Simulation summary

crystal	space group	method	atomic volume [Å³ per atom]
PdS₂O₅	C2/c, #15	r2SCAN+rVV10	14.0
RuAl₃	P6₃/mmc, #194	OFR2	15.1
CeBiO2Te	P21/m	DFT-PBEsol	21.9
MnCr₂PbSe₆	R3, #146	MACE-MPA-0 (machine-learned potential)	22.8